DFT results

| formula | symmetry | case | functional | remark | result |
|---|---|---|---|---|---|
| amorphous mixed oxide of indium, gallium and zinc in the atomic proportions 1:4:1 | - | 12 In atoms, defect-free, quenched sample 7 | r²SCAN | not checked against measurements; a learned potential made the glass | standard deviation of the initial-state In 1s core-level shift across atoms 0.35 eV; minimum initial-state In 1s binding energy shift relative to the mean -0.44 eV; max. initial-state In 1s BE shift (vs. the mean of these In atoms) 0.67 eV |
| reaction CH3CH(CH3)OH* → CH3CH(CH3)O* + H* on Ir(111) precovered with 1.9 hfac per nm² | - | 1.61 nm² cell, hfac: hexafluoroacetylacetonate | optB88-vdW//rev-vdW-DF2 | the same calculation in rev-vdW-DF2 missed its lab check on clean surfaces' barriers; the clean surface's cell may differ in width | ΔETS relative to the clean surface (gas-phase reference for both) -0.10 eV |
| HNMe2 adsorbed on hydroxylated MgO(111), with 13.1 bridging OH per nm² | - | coverage 1.09 per nm², intact | r2SCAN+rVV10 | - | net Bader charge of the adsorbate -0.02 e; change in vacuum level on adsorption 0.40 eV |
| TaSi2(10-12) surface reaction N(CH3)2* → CH3NCH2* + H* (Si-terminated slab, 11.8 at./nm² of preadsorbed Si) | - | 1.53 nm² cell | optB88-vdW//rev-vdW-DF2 | the same calculation in rev-vdW-DF2 missed its lab check on clean surfaces' barriers | reaction barrier measured from the adsorbed reactant 1.40 eV; Ea of the reverse step, with the products adsorbed apart as the reference 1.63 eV; ΔETS relative to the clean surface (gas-phase reference for both) -0.06 eV |
| hydroxylated anatase TiO2(001) at a terminal OH coverage of 4.7 nm⁻² | - | surface Ti atom (bonded to 4 O, and to O of the adsorbate; 1.5 Å below the adsorbate-free surface's top heavy atom) beside the adsorbed product of the step OH* + tBuOH → OtBu* + H2O, coverage 0.78 per nm² | r2SCAN on r2SCAN+rVV10 geometries | the real surface's full reconstruction is left out; the product may have lower forms | Bader charge on Ti in the ground state 2.27 e; QTAIM charge of Ti in the presence of the core hole, including the hole's charge 2.06 e |
| amorphous GaZnO_x (Ga/Zn = 1/5) | - | O atom (neighbours Zn at 1.94 Å (which has 4 O), Zn at 1.96 Å (3 O), Zn at 1.99 Å (4 O), Zn at 1.99 Å (4 O); 2.91 Å from the defect) at an O vacancy holding one H (charge 0; as H on metal; the missing O was bonded to 4 Zn; nearest metals Zn at 2.0 Å, Zn at 2.0 Å, Zn at 2.1 Å, Zn at 2.3 Å and Zn at 3.5 Å) | HSE06 on r2SCAN geometries | not checked against measurements; a learned potential made the glass; it may ionize in a larger cell; this form is never the stable one in HSE06 | ¹⁷O a_iso -55.5 MHz; ¹⁷O hyperfine principal value (smallest in magnitude) -49.4 MHz; principal ¹⁷O hyperfine coupling constant of intermediate magnitude -49.7 MHz; largest-magnitude principal value of the ¹⁷O hyperfine tensor -67.4 MHz |
| SiO2(101) (α-cristobalite, 4.9 single silanols/nm²) | - | band of the antisymmetric Si-N stretch of N bonded to two C and Si (mixed with the symmetric N-C stretch of CH3 bonded to N; one mode per cell) at the reacting site after the step O-SiMe3* + SiH(NMe2)3 → O-SiH(NMe2)2* + SiMe3(NMe2) (earlier: SiMe3(NMe2) binds at O-H and loses NMe2 as HNMe2), 1.6 nm² cell | r2SCAN+rVV10 | the product may have lower forms; less sure, as it couples to atoms that were held | proportion of the band due to the named motion 47 % |
| gas-phase dissociative electron attachment e⁻ + LaCl2(NHtBu) → LaCl2⁻ + NHtBu | - | - | r2SCAN-D4//ωB97X-D3(BJ) | not checked against measurements | thermochemical threshold at 0 K 2.58 eV |
| bare Ge(100) p(2×2) surface with tilted dimers | - | surface Ge atom (bonded to 3 Ge, and to N of the adsorbate; 0.6 Å below the adsorbate-free surface's top heavy atom) beside intact adsorbed benzotriazole, coverage 0.78 per nm² | PBEsol ΔSCF on r2SCAN+rVV10 geometries | its lab check passed, but had no case like this; a 3p hole stands in for the 3d one | Ge 3d5/2 binding energy (referenced to the vacuum level of the adsorbate-free surface, calibrated to one measured line) 34.19 eV; Ge 3d5/2 CLS relative to the substrate component 0.36 eV |
| near-interface Si vacancy in SiO2/Si0.75Ge0.25(110) with the Si0.75Ge0.25 strained to match Si | - | 0.8 Å into the Si0.75Ge0.25 from interface 2, at a site bonded to 1 O + 3 Si, Fermi level at the VBM of Si0.75Ge0.25, against Si | r²SCAN | one site in one model; includes a wider rearrangement of the stack; not converged with the cell's size; not checked against measurements | formation energy (q = 0) 2.22 eV |
| monoclinic HfO2 | #14 | In_{Hf}–H_{i} pair, net spin 1 μB at charge +1 and 0 μB at charge 0 | DD-r2SCAN | such barriers missed their lab check, and real ones can be far lower | classical thermal barrier for electron capture from the 1D configuration-coordinate model, starting charge state +1 2.39 eV |
| a 2-atom Cu cluster on bare Si(100), with buckled dimers (p(2×2)) | - | lowest form found, unreacted with the surface | r2SCAN+rVV10 | this method missed its lab check; may include a change of the surface itself; an atom lies within the surface; includes the cost of raising sunken adatoms to the surface; the intact adatom is only metastable | energy gain per atom on clustering of isolated adatoms (positive if clustering is favourable) -0.02 eV; energy cost of splitting off one atom as an isolated adatom -0.05 eV |
| the reaction Al(N(CH3)2)2(iPr-amd)* → Al(N(CH3)2)2* + iPr-amd* on Al/Cu-terminated θ-CuAl2(101) | - | iPr-amd: N,N'-diisopropylacetamidinate | RPBE//rev-vdW-DF2 | this method puts whole depositions too far uphill | reaction energy relative to isolated adsorbed species, without coadsorbate interactions 0.27 eV |
| otherwise clean Si(001)-2×1 | - | reaction F* + H* → HF(g) (recombinative desorption) at facing atoms of two dimer rows (Si-F and Ge-H), 2.36 nm² cell | r2SCAN+rVV10 | a bare dimer is flat rather than buckled in some state; a state with two lone dangling bonds may have a lower, spin-polarized form | zero-point energy correction to the reaction energy to the separated products -0.04 eV |
| CdTe | - | Re_{Cd} defect, net spin 4 μB at charge +1 and 5 μB at charge 0, in a metastable form at charge +1 | DD-r2SCAN | from an extrapolated curve; such barriers missed their lab check, and real ones can be far lower | classical hole capture barrier at charge 0 from the configuration coordinate diagram 0.23 eV |
| fluorinated monoclinic ZrO2(001), with 7.5 bridging F per nm² | - | surface Zr atom (bonded to 4 O and 2 F, and to Cl of the adsorbate; 0.9 Å below the adsorbate-free surface's top heavy atom) beside reacted SiMe3Cl (split into C3H9Si (on O) and Cl (on Zr)), coverage 0.93 per nm² | r2SCAN on r2SCAN+rVV10 geometries | other products may be lower | Bader charge on Zr in the ground state 2.68 e; QTAIM charge of Zr in the presence of the core hole, including the hole's charge 2.70 e |
| interstitial H near the interface of Al2O3 on In-terminated InAs(001) | - | 2.1 Å into the InAs from interface 2, the lower cation-terminated (001) face of InAs against Al2O3, bonded to 1 As at charge +1, bonded to 1 In at charge -1 | TASK | one site in one model; a metastable level in HSE06; includes a wider rearrangement of the stack; not converged with the cell's size; a charge may be bound only by the small cell; the same calculation in HSE06 missed its lab check | Fermi level position above the InAs VBM where the stable charge state changes between 0 and -1 0.23 eV |
| nitrided SiO2 film on the polar 4H-SiC surfaces | - | O vacancy (charge 0; 5.4 Å into the amorphous SiO2 from the interface at the C face (000-1) of 4H-SiC; nearest its centre are Si at 1.4 Å, Si at 1.4 Å and O at 2.2 Å) in a stack | PBEsol on HSE06 geometries | atoms' shifts narrowly missed their lab check; one small model of the interface | initial-state Si 2p core-electron binding energy shift (ΔCEBE) induced by the defect on one atom lying 4.2 Å from its centre, the lower in value of 2 classes at that radius 0.02 eV; defect-induced initial-state Si 2p binding-energy shift for one atom 4.2 Å from the defect center (higher-valued of 2 site types at that distance) 0.10 eV; defect-induced initial-state Si 2p CLS of a single atom at 4.3 Å from the centre of the defect 0.07 eV |
| acetylacetone (enol) adsorbed on GaN(0001), with three Cl for every four top Ga atoms | - | coverage 0.95 per nm², intact | ωB97M-V//r2SCAN+rVV10 | not checked against measurements; the slab has an unscreened polarization field | ΔE_ads (negative means binding) -0.55 eV |
| ZrC | #225 | in tension along [100], other stresses relaxed | r²SCAN | past the first instability in r2SCAN | elastic strain energy per atom under a tensile strain of 10% 122.0 meV atom⁻¹; elastic strain energy per atom under a tensile strain of 12.5% 174.8 meV atom⁻¹; elastic strain energy per atom under a tensile strain of 15% 231.3 meV atom⁻¹; elastic strain energy per atom under a tensile strain of 17.5% 290.0 meV atom⁻¹; elastic strain energy per atom under a tensile strain of 20% 349.5 meV atom⁻¹; elastic strain energy per atom under a tensile strain of 22.5% 409.0 meV atom⁻¹ |
| HfZrO4 | #7 | La_{Hf}–V_{O} pair, polar orthorhombic phase, Hf and Zr in alternate (001) planes, charge +2, spin 1/2, on the O site with 2 Hf and 1 Zr at a mean 2.11 Å, about C1 symmetry, nucleus: Zr with 7 O at 2.05 to 2.23 Å, 3.16 Å from the atom with the most spin | HSE | the defect's images may have set the spin's place; the isotropic part lacks core polarization | Zr-91 spin-dipolar hyperfine constant A_dip (A∥ = A_iso + 2A_dip) -0.31 MHz |
| Ag-doped (10-13)[1-210] symmetric tilt GB in hcp Ru | - | substituting for Ru 2.3 Å from the boundary plane, one solute atom per 0.67 nm² | r²SCAN | this method missed its lab check | E_seg vs. substitutional solute in bulk Ru (E_seg < 0: segregation favored) -0.38 eV |
| a free-standing (101) film of 6 cation layers cut from tetragonal (P42/nmc) ZrO2 | - | indexed on a 3.6 × 3.6 × 5.2 Å cell, with 2 H2O taken up on each face, doped with 2 Gd for Zr and 1 O vacancy per 45 Å² cell, dopants in the middle layers | r2SCAN+rVV10 | not checked against measurements; sensitive to the arrangement of H; the k-mesh can miss a band edge; 4f levels left out | ionisation potential referenced to the higher of the two faces' vacuum levels 6.88 eV; ionization potential (IP) at the face with the lower vacuum level 6.50 eV; electron affinity Eea of the termination with the higher vacuum energy 2.67 eV; electron affinity (E_vac − EC), lower-E_vac surface 2.29 eV; calculated VBM–CBM gap (counting any surface states) 4.21 eV |
| 2H-MoS2 | P63/mmc | C on S's site, net spin 0 μB at charge 0 and 1 μB at charge -1 | DD-r2SCAN + one-dimensional multiphonon theory with HSE06 coupling | from an extrapolated curve; other routes probably dominate; such values missed their lab check badly, and real capture can be far faster | electron capture cross-section σn at 300 K via direct multiphonon emission, defect charge q = 0 before capture 8.4e-21 cm²; direct multiphonon-emission cross section for valence-band hole capture at 300 K, q = -1 1.4e-17 cm² |